DFT results

SevenNet-0 (machine-learned potential) predicts that Pd3CuIn2 in P3m1 has an energy of formation of -0.14 eV/atom.
WC gives Ba5La2Sn8Sr in I4/mmm, No. 139 (remark: doubtful: it includes the strain energy of another functional's geometry) an energy of formation of -0.70 eV/atom.